Simulation summary

NbCr2 [P63/mmc], (10-10) surface, 8.4 Å film | DFT (PBEsol) | density of states within about 0.2 eV of the Fermi level: 1.224 states/eV per atom
SnAuPt4 [P21/m], Ag substituting for Pt (Ag(Pt)) (next to 1 Au, 10 Pt and 1 Sn), 1 out of 16 | DFT (r2SCAN) | substitution energy: -0.04 eV
ZnAu4Mg2Ba [R-3m], Al substituting for Mg (Al(Mg)), x_Al = 12.5% | DFT (r2SCAN) | density of states within about 0.4 eV of the Fermi level: 0.360 states/eV per atom
PtAu5 [Cmmm] | HSE03 | theoretical band gap: 0.00 eV
Pd2V3 [I4/mmm], neutral interstitial O atom (O(i)), calculated in a cell of 25 atoms | r²SCAN+D3(BJ)-ATM | density of states within about 0.4 eV of the Fermi level: 0.811 states/eV per atom
CrTi3N4 [R-3m], neutral Cr monovacancy (V(Cr)), calculated in a cell of 32 atoms | HSEsol | net spin moment of the cell: 7.337 μB | largest spin moment on one atom: 2.374 μB
ZnZr4O2 [P21/m], neutral Zr monovacancy (V(Zr)) (3-fold site), calculated in a cell of 28 atoms | DFT (PBEsol) | density of states within about 0.4 eV of the Fermi level: 0.475 states/eV per atom
(110)-oriented CuNiV2 surface [P4/mmm], 5.3 Å slab | hybrid DFT (HSE06) (remark: doubtful: it includes the strain energy of another functional's geometry) | surface energy: 2.49 J/m2
ScIn4N5 [Cm], (010) surface, 7.0 Å film | DFT (r2SCAN) | theoretical smallest direct gap: 0.993 eV
PtIrSr6 [P-31c], neutral Sr monovacancy (V(Sr)), 32-atom cell, μi = μi(pure element) | SCAN+rVV10 (remark: doubtful: it includes the strain energy of another functional's geometry) | formation energy: 2.50 eV
(110)-oriented Co2MnTa surface [Fm-3m], 4.2 Å slab | DFT (r2SCAN) | density of states within about 0.2 eV of the Fermi level: 0.865 states/eV per atom | spin polarisation near the Fermi level: -22.47 % | largest spin moment on one atom: 3.840 μB
RhRu5Ta2 [Amm2] | r²SCAN+SOC | theoretical band gap: 0.00 eV